Calculated properties

TASK gives trigonal InAl₃N₂As₂ in P3m1, #156 a calculated band gap of 0.20 eV.
evGW0@r2SCAN predicts that monoclinic HfZrPtSe₆ in Cm, #8 has a calculated band gap of 1.38 eV.
DFT-r2SCAN predicts that Al2PSb in R3m (+2.25% uniaxial strain along [0001]) has an energy relative to the unstrained cell of 4.951 meV/atom and a uniaxial stress, positive in tension of 2.844 GPa.
MS1 gives orthorhombic Zr₇Cr in Cmmm, #65 a density of states within about 0.2 eV of the Fermi level of 1.248 states/eV per atom.
DFT-PBEsol predicts that rhombohedral TaNb₅C₃ in R3, #146 has an energy of formation of -0.57 eV per atom.
BLYP gives cubic MgTiPtCu in F4̄3m, #216 (cell parameters taken from MgTiPtPd) a density of states within about 0.2 eV of the Fermi level of 0.861 states/eV per atom and a mean Fermi velocity of 3.058 10⁵ m/s.
DFT (LDA) predicts that cubic NbNiSn in F4̄3m, #216 has a density of states within about 0.2 eV of the Fermi level of 1.225 states/eV per atom, a mean Fermi velocity of 2.316 10⁵ m/s, a shear modulus (Hill average) of 73.19 GPa, a Young's modulus (Hill average) of 191.9 GPa, an elastic constant C11 of 279.9 GPa and an elastic constant C12 of 114.1 GPa.
DFT (LDA) gives monoclinic Ga₄Al₃N₅As₂ in Cm, #8 (remark: doubtful: it includes the strain energy of another functional's geometry) an energy of formation of -0.68 eV per atom.
WC gives orthorhombic TiGe in Cmcm, #63 a density of states within about 0.4 eV of the Fermi level of 0.605 states/eV per atom.
DFT-r2SCAN gives rhombohedral ScIn₃S₆ in R3, #146 a hole mass (harmonic mean over directions) of 0.950 m_e.
DFT-PBEsol gives monoclinic MgCd₂HgS₄ in Pm, #6 (uniaxial strain ε = -1.2% along [001]) a volume of 24.2 Å³ per atom.
MACE-MPA-0 (machine-learned potential) gives trigonal Cs₂RbI₃ in P3̄m1, #164 a shear modulus (Hill average) of 4.93 GPa, a Young's modulus (Hill average) of 12.82 GPa, an elastic constant C11 of 17.78 GPa, an elastic constant C12 of 7.13 GPa, an elastic constant C13 of 8.11 GPa and an elastic constant C33 of 13.81 GPa.
DFT-HSE06 gives rhombohedral CdAlSbTe in R3m, #160 a calculated smallest direct gap of 1.666 eV.
vdW-DF gives B2ClBr5 in Pm a lowest optical phonon at the zone centre (negative if imaginary) of 23.66 cm⁻¹.
DFT-r2SCAN predicts that monoclinic Rb₂KTlI₄ in P2/m, #10 has a shortest distance from Tl to its first shell of neighbours of 3.561 Å and a longest distance from Tl to its first shell of neighbours of 3.564 Å.
HSE12 predicts that tetragonal YTaAs in I4/mmm, #139 has a volume of 20.2 Å³ per atom.
optB88-vdW gives monoclinic TiMoS₃Se in Cm, #8 (cell parameters taken from TiZrS₃Se) a net moment of 0.31 μB per atom.
DFT-r2SCAN predicts that monoclinic Ba₃SrGe₂Te₈ in Pm, #6 has a mean electron mass of 0.52 electron masses.
PET-MAD-S 1.6+D3(BJ) (machine-learned potential) predicts that KNaLiVSe4 in I-4 has a volume of 26.3 Å³ per atom.
PET-OMAD-S (machine-learned potential) predicts that orthorhombic Ti₂Si₃ in Fdd2, #43 has a lowest optical phonon at the zone centre (negative if imaginary) of 144.4 cm⁻¹.
DFT (LDA) gives BaSr2H3O3Br3 in R3 a volume of 18.7 Å³ per atom.
r2SCAN+rVV10+SOC gives LaAuZn2Ga in I4mm a calculated band gap of 0.00 eV.
MACE-MPA-0 (machine-learned potential) gives Ni9InSb2 in P-3m1 a lowest optical phonon at the zone centre (negative if imaginary) of 89.95 cm⁻¹.
DFT-r2SCAN predicts that tetragonal Na₃CdH₅ in I4/mcm, #140 has a mean electron mass of 0.60 electron masses.